Calculations on Th₄Y [Immm] with r²SCAN yield a volume per atom of 32 Å³/atom.

Calculations on interstitial Ni in K2Zn2O3 [P21/c] with the study of a defect in HSE06 (in r²SCAN's lattice) yield a HSE06 donor charge transition level below the conduction band minimum of 0.34 eV and a deepest defect level from the nearest band edge (HSE06) of 1.09 eV.

Calculations on MgZnSi2As4 [I-4] with HSE yield a calculated minimum vertical gap between the valence and conduction bands of 1.81 eV and a calculated band-gap energy (incl. SOC) of 1.75 eV.

With r²SCAN, we obtain for Gd₂Ge₂Pd [C2/m] a modulus of elasticity in shear of 53 GPa and a modulus of elasticity in tension of 133 GPa.

Calculations on a hydrogen interstitial (Hᵢ) in SiVZr [P4/nmm] with r²SCAN yield a H binding energy (one added atom) of 0.50 eV, a partial atomic volume of a single added H atom of 0.9 Å³ and a change in the cell's net magnetic moment due to a single hydrogen interstitial of 0.00 μ_B.

With r²SCAN, we obtain for B₆Co₂₁Sc₂ [Fm3̄m] a volume per atom of 10 Å³/atom.

With r²SCAN, we obtain for the (001) facet of Al₆O₁₄Sr₅ [Cmc2₁] (remark: may be polar) a specific surface energy of 1.2 J/m².

Calculations on BiSbS3 [Pnma] with r²SCAN+D4 yield a magnetic moment of 0.0 μB/atom.

Calculations on Hg₁₂Mg₃RuS₁₆ [Fmm2] with r²SCAN+rVV10 yield an enthalpy of formation of -0.4 eV per atom.

With r²SCAN, we obtain for the (103) surface of Zr2Ge [I4/mcm] an E_vac − EF of 3.6 eV.

Calculations on the (332) surface of Zr4RuPd [I422] with r²SCAN yield a specific surface energy of 1.7 J/m².

Calculations on double perovskite Ba₂MgO₆Te with HSE yield a calculated minimum vertical gap between the valence and conduction bands of 4.10 eV, a calculated band-gap energy (incl. SOC) of 4.10 eV, a calculated density of 6.48 g/cc and an energy relative to the most stable decomposition products of -63 meV atom⁻¹.

With r²SCAN+rVV10, we obtain for 6H-BaFeO₃ [P6₃/mmc] a calculated density of 6.49 g/cc, an energy relative to the most stable decomposition products of 17 meV atom⁻¹, an E_coh of 5.46 eV per atom and a density of states at the Fermi energy of 0.21 per eV per atom. In the lab, BaFeO3 (perovskite type) shows a density of 6.303 g/cm³ (X-ray cell volume).

Calculations on B₂CaHfO₆ [R3̄] with DD-RSH-CAM with spin-orbit coupling yield a calculated energy by which the lowest direct gap exceeds the band gap with the DD-RSH-CAM functional of 0.00 eV.

With r²SCAN, we obtain for CdTe₅Zn₄ [I4̄] a calculated minimum vertical gap between the valence and conduction bands of 1.63 eV.

Calculations on wolframite indium orthotantalate with DD-r²SCANH with spin-orbit coupling yield a calculated Eg of 6.2 eV.

With r²SCAN, we obtain for GaLiMgPd [F4̄3m] a K0 of 85 GPa.

Calculations on the (001) facet of Ba₃O₆Ru [P2₁/c] with r²SCAN+rVV10 yield a specific surface energy of 0.8 J/m².

Calculations on Al₃Sc₂V [R3̄m] with r²SCAN yield an enthalpy of formation of -0.5 eV per atom.

With r²SCAN, we obtain for Fe4Al3 [I4/mmm] a K0 of 146 GPa.

Calculations on the (101) facet of BCoMo [Pnma] (no spin) with r²SCAN yield a specific surface energy of 3.8 J/m².

Calculations on the (011) surface of AgPTe [Pnma] with r²SCAN yield a specific surface energy of 0.1 J/m².

Calculations on the (116) facet of AgNaPd₂ [I4/mmm] with r²SCAN yield a specific surface energy of 1.0 J/m².

Calculations on SiTi₅ [R32] with r²SCAN yield an enthalpy of formation of -0.3 eV per atom.